Calculated properties

RhSi in P213, free-standing 1.69 nm diameter [100] nanowire, 82 atoms per repeat, as Rh41Si41 | DFT (r2SCAN) | share of the bulk's bonds lost in the ideal cut (bonds of up to 2.98 Å) 15 % | share of undercoordinated atoms in the ideal cut 49 %